DFT results

Formula, Symmetry, Case, Method, Remark, Result
InGaZnO4 (IGZO), "P2/m, No. 10", "O self-interstitial complexed with the O self-interstitial, ordered cation arrangement, most stable geometry at each charge q", r2SCAN meta-GGA, the pair may not be bound; not checked against measurements, "lowest principal value of the force dipole tensor at defect charge q = +2, Fermi level at the top of the valence band (positive when it dilates the crystal) 20.7 eV; P2 (principal elastic dipole components ordered P1 ≤ P2 ≤ P3, positive = expansive), q = +2, EF = E_VBM 27.7 eV; largest principal value of the elastic dipole tensor in charge state +2 with the Fermi level at the VBM (positive for lattice expansion) 34.5 eV"
methyl-functionalized amorphous SiO2 (model of SiOCH) with 2.8 Si-CH3/nm² and 1.4 OH/nm², -, "AsH3 adsorbed, lateral cell area: 1.45 nm²", HSE06-D3(BJ)//r2SCAN+rVV10, not checked against measurements; one patch of a glass that a learned potential made; the slab may have a lower form, "adsorption energy of the intact molecule, negative when bound -0.50 eV"